Simulation summary

MS-PBEl predicts that MoTi2Al3 (space group Pm) has a computed band gap of 0.00 eV.
r²SCAN gives neutral V_W in FrLiWO4 (space group I-4) (28-atom supercell) (remark: doubtful: the cell's symmetry or starting geometry may have kept it from a lower structure) a net spin moment of the cell of 6 μB and a largest spin moment on one atom of 1.274 μB.
SOGGA predicts that Hf substituting for Ti in YTi2Co3 (space group P4/mmm) (1 in 8) has a density of states within about 0.4 eV of the Fermi level of 0.911 states/eV per atom, a spin polarisation near the Fermi level of 0.61 %, a net spin moment of the cell of 6.755 μB and a largest spin moment on one atom of 0.787 μB.
r²SCAN gives neutral V_Au (site 4 of 4) in La3Au8Al3 (space group P-1) (28-atom supercell) a mean outward shift of the defect site's first shell of neighbours of -0.031 Å and a largest shift of a host atom of 0.129 Å.
GGA-PBEsol predicts that TlNO2 (space group P3_121) has a mean electron mass of 0.99 electron masses.
DFT-LDA gives AgAl3AsPTe2 (space group I2_12_12_1) (remark: doubtful: it includes the strain energy of another functional's geometry) an energy of formation of -0.36 eV per atom.
HSE gives neutral Sr_Ba in BaSr2Cu (space group R3m) (28 atoms per supercell, pure elements as reference) (remark: doubtful: it includes the strain energy of another functional's geometry) a defect formation energy of 0.00 eV.
PBEsol+SOC gives V2FeS4 (space group C2/m) (remark: doubtful: it includes the strain energy of another functional's geometry) an energy of mixing from V3S4 and Fe3S4 in the C2/m structure of 24.50 meV/atom.